Computed values

[SG4] Li2ZnBr2Cl2 [Cmm2]: relative permittivity εr (electronic contribution, averaged over directions) = 2.887, polarization-averaged long-wavelength refractive index = 1.699
[DFT-PBEsol] sodium alanate [Cmcm]: relative permittivity εr (electronic contribution, averaged over directions) = 3.025, polarization-averaged long-wavelength refractive index = 1.739
[DFT-r2SCAN] Ca6HfS8 [Fm-3m]: relative permittivity εr (electronic contribution, averaged over directions) = 4.657, polarization-averaged long-wavelength refractive index = 2.158, birefringence (ne − no) = 0.000
[r²SCAN+D3(BJ)-ATM] LaLuNb2O8 [Cm]: relative permittivity εr (electronic contribution, averaged over directions) = 4.839, polarization-averaged long-wavelength refractive index = 2.200
[DFT-PBEsol] ordered Mg0.5Zn0.25Cd0.25S [I-4]: relative permittivity εr (electronic contribution, averaged over directions) = 5.010, polarization-averaged long-wavelength refractive index = 2.238, birefringence (ne − no) = 0.013
[DFT-PBEsol] Sr6ZrO8 [Fm-3m]: relative permittivity εr (electronic contribution, averaged over directions) = 3.686, polarization-averaged long-wavelength refractive index = 1.920, birefringence (ne − no) = 0.000
[DFT-PBEsol] MgSnBr6 [R-3], ε_biax = +1.5% in the (0001) plane (remark: doubtful): relative permittivity εr (electronic contribution, averaged over directions) = 5.212, polarization-averaged long-wavelength refractive index = 2.283
[DFT-PBEsol] Rb2TiBr6 [Fm-3m]: relative permittivity εr (electronic contribution, averaged over directions) = 4.331, polarization-averaged long-wavelength refractive index = 2.081, birefringence (ne − no) = 0.000
[EV93] NaCl-type barium oxide, (001) biaxial strain, ε∥ = +2.4%, ε⊥ = 0: relative permittivity εr (electronic contribution, averaged over directions) = 3.982, polarization-averaged long-wavelength refractive index = 1.996, birefringence (ne − no) = 0.019 [experiment: unstrained BaO (rock-salt, Fm-3m): refractive index 1.98 (at 589 nm); unstrained BaO (rocksalt, Fm-3m): electronic permittivity 3.83]
[N12] Ba2H2BrCl3 [Pm]: relative permittivity εr (electronic contribution, averaged over directions) = 3.000, polarization-averaged long-wavelength refractive index = 1.732
[DFT-PBEsol] zinc selenide [P63mc] (remark: doubtful): relative permittivity εr (electronic contribution, averaged over directions) = 7.399, polarization-averaged long-wavelength refractive index = 2.720 [experiment: ZnSe (F-43m): electronic permittivity 5.7, refractive index 2.62]
[r²SCAN+D3(BJ)] LiAl2BiO6 [R3]: relative permittivity εr (electronic contribution, averaged over directions) = 4.310, polarization-averaged long-wavelength refractive index = 2.076
[DFT-PBEsol] BaSr4N2Se2 [C2/m], on the lattice of BaSr4N2S2 (remark: doubtful): relative permittivity εr (electronic contribution, averaged over directions) = 6.623, polarization-averaged long-wavelength refractive index = 2.574
[DFT (LDA)] RbIBrCl [R3m]: relative permittivity εr (electronic contribution, averaged over directions) = 3.625, polarization-averaged long-wavelength refractive index = 1.904, birefringence (ne − no) = 0.560
[DFT-r2SCAN] Pb3CdSe4 [C2/m] (remark: doubtful): relative permittivity εr (electronic contribution, averaged over directions) = 14.75, polarization-averaged long-wavelength refractive index = 3.841
[DFT-r2SCAN] indium tantalate [Cmmm]: relative permittivity εr (electronic contribution, averaged over directions) = 4.579, polarization-averaged long-wavelength refractive index = 2.140, lowest optical-branch frequency at the BZ center (negative for an imaginary mode) = 10.30 cm⁻¹
[r²SCAN+D3(BJ)] BaGaNbO5 [C2/c]: relative permittivity εr (electronic contribution, averaged over directions) = 4.308, polarization-averaged long-wavelength refractive index = 2.075
[r²SCAN+D4] Cs3AgAuCl2Br3 [I4mm]: relative permittivity εr (electronic contribution, averaged over directions) = 3.100, polarization-averaged long-wavelength refractive index = 1.761
[DFT-PBEsol] Cd3In3P3SeS2 [Cm] (remark: doubtful): relative permittivity εr (electronic contribution, averaged over directions) = 9.184, polarization-averaged long-wavelength refractive index = 3.031
[DFT-r2SCAN] Sr2RuH6 [Fm-3m]: relative permittivity εr (electronic contribution, averaged over directions) = 4.002, polarization-averaged long-wavelength refractive index = 2.001, birefringence (ne − no) = 0.000
[DFT-PBEsol] GaAl2P2Sb [I-4m2] (remark: doubtful): relative permittivity εr (electronic contribution, averaged over directions) = 10.87, orientation-averaged phonon thermal conductivity at 300 K = 22.86 W m-1 K-1, κL (⊥ c, 300 K) = 26.55 W m-1 K-1, average lattice thermal conductivity of the isotopically pure crystal at 300 K = 23.41 W m-1 K-1, polarization-averaged long-wavelength refractive index = 3.297
[DFT-PBEsol] AgZnVS3O [P1] (remark: doubtful): relative permittivity εr (electronic contribution, averaged over directions) = 8.066, polarization-averaged long-wavelength refractive index = 2.840
[DFT-PBEsol] YAgPb2S4 [P2/m] (remark: doubtful): relative permittivity εr (electronic contribution, averaged over directions) = 11.60, polarization-averaged long-wavelength refractive index = 3.405
[DFT-r2SCAN] MgSb2 [Pna21]: relative permittivity εr (electronic contribution, averaged over directions) = 9.003, polarization-averaged long-wavelength refractive index = 3.001
[DFT-PBEsol] ordered CdIn1.5Ga0.5O4 [R-3m] (remark: doubtful): relative permittivity εr (electronic contribution, averaged over directions) = 5.023, orientation-averaged phonon thermal conductivity at 300 K = 12.10 W m-1 K-1, κL (⊥ c, 300 K) = 12.31 W m-1 K-1, lattice thermal conductivity in the c direction at 300 K = 11.66 W m-1 K-1, average lattice thermal conductivity of the isotopically pure crystal at 300 K = 12.19 W m-1 K-1, polarization-averaged long-wavelength refractive index = 2.241
[DFT-PBEsol] Tl2ThSnS4 [P2/m] (remark: doubtful): relative permittivity εr (electronic contribution, averaged over directions) = 10.24, polarization-averaged long-wavelength refractive index = 3.200
[DFT-r2SCAN] Cu4Zn2Si2Se5S3 [P1], +2.25% shear strain between [001] and [100] (remark: doubtful): relative permittivity εr (electronic contribution, averaged over directions) = 7.441, polarization-averaged long-wavelength refractive index = 2.728
[r²SCAN+D3(BJ)-ATM] RbScC2S6 [R-3]: relative permittivity εr (electronic contribution, averaged over directions) = 4.757, polarization-averaged long-wavelength refractive index = 2.181
[DFT (LDA)] SrAgSeCl [P4/nmm], at the lattice parameters of SrAgTeCl (remark: doubtful): relative permittivity εr (electronic contribution, averaged over directions) = 7.072, polarization-averaged long-wavelength refractive index = 2.659
[r²SCAN+D3(BJ)] ordered Cd0.2Zn0.8Se0.2Te0.8 [Imm2]: relative permittivity εr (electronic contribution, averaged over directions) = 7.583, polarization-averaged long-wavelength refractive index = 2.754
[GAM] Fr2AgBiCl6 [Fm-3m]: relative permittivity εr (electronic contribution, averaged over directions) = 3.723, polarization-averaged long-wavelength refractive index = 1.929, birefringence (ne − no) = 0.000
[r²SCAN+D4] ZnInGaSe3Te [P1]: relative permittivity εr (electronic contribution, averaged over directions) = 7.164, polarization-averaged long-wavelength refractive index = 2.677